We ran r2SCAN meta-GGA on fluorine impurity diffusion along the Σ7 [-111](321) STGB of FCC rhodium (remark: this method missed its lab check) and found that its E_m(F_Rh–V_Rh) along [-111] is 1.37 eV, its E_m(F_Rh–V_Rh) along [1-45] is 1.45 eV, its activation energy for migration of interstitial F along [-111] is 0.56 eV and its activation energy for migration of interstitial F along [1-45] is 1.14 eV.